Calculated properties

r²SCAN run on ordered Y3In0.75Al0.25 in P4/mmm, neutral Y vacancy (site 1 of 5), 32-atom supercell, referenced to the pure elements finished: E_form = 1.2 eV
PET-OMat-S (machine-learned potential) run on CuTi4InSe8 in I-4m2, neutral Se vacancy (next to 1 In and 3 Ti), 28-atom supercell, referenced to the pure elements finished: E_form = 2.1 eV
LAK run on ordered Sn0.2Si0.8 in I-4m2, neutral Sn vacancy, Sn-rich limit, 30-atom supercell (remark: doubtful: it includes the strain energy of another functional's geometry) finished: E_form = 2.5 eV
GGA-PBEsol run on TbFe2Si2 in I4/mmm, neutral Tb vacancy, 25-atom supercell, referenced to the pure elements (remark: not the ground state) finished: E_form = 5.4 eV
WC run on La2GeMoO8 in I-4, neutral O vacancy (next to 1 Mo), 24-atom supercell, referenced to the pure elements (remark: doubtful: it includes the strain energy of another functional's geometry) finished: E_form = 5.1 eV
HSE06 run on MgZn5S5Te in P3m1, neutral Zn vacancy (site 2 of 5), 48-atom supercell, referenced to the pure elements (remark: doubtful: it includes the strain energy of another functional's geometry) finished: E_form = 3.8 eV
SevenNet-0 (machine-learned potential) run on BeY3CrS7 in P63, neutral S interstitial, 24-atom cell, from the pure elements (remark: not the ground state) finished: E_form = 1.3 eV
GGA-PBEsol run on In2SbBi in P-4m2, neutral Sb on the In site, 32-atom supercell, referenced to the pure elements finished: E_form = 1.2 eV
MACE-MPA-0 (machine-learned potential) run on AuAg7 in Fm-3m, neutral O at an interstitial site, Au-rich limit, 32-atom supercell finished: E_form = 0.4 eV
HSE06 run on Ca2HfPt4Ga3 in P-4m2, neutral Hf on the Pt site (site 1 of 3), 30-atom supercell, referenced to the pure elements (remark: doubtful: it includes the strain energy of another functional's geometry) finished: E_form = 2.2 eV
MACE-MPA-0 (machine-learned potential) run on CaIn2Bi in P4/mmm, neutral In on the Bi site, 32-atom supercell, referenced to the pure elements finished: E_form = 0.3 eV
HSE06 run on HfNbN2 in Pbcm, neutral Nb-on-Hf antisite, 32-atom cell, from the pure elements (remark: doubtful: it includes the strain energy of another functional's geometry) finished: E_form = 1.1 eV